Simulation summary

Task: estimate the rev-vdW-DF2 result for solid Cu2(C9H18N2)2(OtBu)2 (C9H18N2 has SMILES CC(C)N1[C-]=[N+](C(C)C)CC1) (P21/c phase, molecular solid, 2 formula units in each primitive cell).
Answer: mass density 1.272 g/cc and unique-axis length 8.499 Å

Task: estimate the r2SCAN+rVV10 result for Ca/Zr co-substituted wurtzite Al<sub>0.75</sub>Sc<sub>0.25</sub>N with cation-site fractions of 2.08% Ca and 2.08% Zr (no applied stress, one SQS realization with cell contents Al<sub>34</sub>Sc<sub>12</sub>ZrCaN<sub>48</sub>).
Answer: ρ 3.418 g/cc, effective polar phonon frequency perpendicular to the c axis 613 cm-1 and effective polar phonon frequency along c 503 cm-1

Task: estimate the DFT-PBEsol result for randomly distributed C interstitials in TiSi<sub>2</sub> (titanium disilicide) (space group Fddd, orthorhombic) (defect-to-lattice-site ratio 6.2:100) (remark: a cell changed shape, which a film might not allow).
Answer: mass density 4.20 g/cc and ΔV/V<sub>0</sub> vs. the defect-free crystal with equal site count (uncertainty ≥ 0.5 percentage points) 1.7 %

Q: What does r2SCAN+rVV10 give for wurtzite GaN with Hf on 12.5% of the cation sites and compensating vacancies on 4.17% of the cation sites (stress-free, one quasi-random Ga40Hf6N48 cell)?
A: The ρ is 6.705 g/cc, the effective polar phonon frequency perpendicular to the c axis is 541 cm-1 and the effective polar phonon frequency along c is 401 cm-1.

Task: estimate the r2SCAN+rVV10 result for (Gd, Ta)-codoped t-ZrO<sub>2</sub> (P42/nmc) with dopants on 3.12% and 3.12% of cation sites, respectively (no applied stress, one SQS realization with cell contents Zr<sub>30</sub>GdTaO<sub>64</sub>).
Answer: ρ 6.304 g/cc and ω<sub>eff</sub> of the polar phonons 190 cm-1

Task: estimate the r2SCAN+rVV10 result for Ba-substituted polar orthorhombic ZrO<sub>2</sub> with Ba on 3.12% of cation sites and 1.56% of the O sites vacant to compensate it (no applied stress, one SQS realization with cell contents Zr<sub>31</sub>BaO<sub>63</sub>).
Answer: ρ 6.025 g/cc and ω<sub>eff</sub> of the polar phonons 300 cm-1

Task: estimate the r2SCAN+rVV10 result for yttrium-doped wurtzite GaN (8.33% of cation sites) ((0001) layer biaxially strained by +1%, one Ga<sub>44</sub>Y<sub>4</sub>N<sub>48</sub> quasirandom cell, no configurational averaging).
Answer: ρ 5.934 g/cc, effective polar phonon frequency perpendicular to the c axis 522 cm-1 and effective polar phonon frequency along c 484 cm-1

Q: What does r2SCAN+rVV10 give for tetragonal (P42/nmc) HfO2 with La on 6.25% of the cation sites and compensating vacancies on 1.56% of the O sites (clamped to the polar phase's (111) plane at +2% biaxial strain, in its own lowest orientation, one quasi-random Hf30La2O63 cell) (remark: the tetragonal cell is distorted, and is tetragonal only on average)?
A: The ρ is 10.047 g/cc and the ω<sub>eff</sub> of the polar phonons is 247 cm-1.

Task: estimate the r2SCAN+rVV10 result for tetragonal (P42/nmc) Hf<sub>0.5</sub>Zr<sub>0.5</sub>O<sub>2</sub> co-doped with Al on 3.12% and Ga on 3.12% of the cation sites, with compensating vacancies on 1.56% of the O sites (no applied stress, one SQS realization with cell contents Hf<sub>15</sub>Zr<sub>15</sub>AlGaO<sub>63</sub>) (remark: the tetragonal cell is distorted, and is tetragonal only on average; the atoms moved further after the cell was relaxed, which leaves some stress).
Answer: ρ 8.070 g/cc

Task: estimate the DFT-PBEsol result for a random distribution of calcium vacancies in CaSi (calcium monosilicide) (space group Cmcm, orthorhombic) (concentration 12% on the calcium sublattice, 6.2 per 100 sites overall).
Answer: mass density 2.29 g/cc and ΔV/V<sub>0</sub> vs. the defect-free crystal with equal site count (uncertainty ≥ 0.5 percentage points) -0.5 %

Task: estimate the r2SCAN+rVV10 result for lanthanum-doped tetragonal ZrO<sub>2</sub> (P42/nmc) with a dopant cation fraction of 6.25%, compensating oxygen vacancies at a site fraction of 1.56% and the dopants filling neighboring cation planes one by one along the polar phase's c direction (variable-cell relaxation to zero stress, Zr<sub>30</sub>La<sub>2</sub>O<sub>63</sub> supercell).
Answer: ρ 6.115 g/cc and ω<sub>eff</sub> of the polar phonons 225 cm-1

Q: What does r2SCAN+rVV10 give for Ba-doped monoclinic ZrO<sub>2</sub> (P21/c) with Ba on 3.12% of cation sites and charge-compensating vacancies on 1.56% of O sites (polar-phase (001) in-plane lattice, ε<sub>∥</sub> = +1%, this phase in its lowest-energy epitaxial orientation, single quasirandom Zr<sub>31</sub>BaO<sub>63</sub> supercell)?
A: The ρ is 5.818 g/cc and the ω<sub>eff</sub> of the polar phonons is 330 cm-1.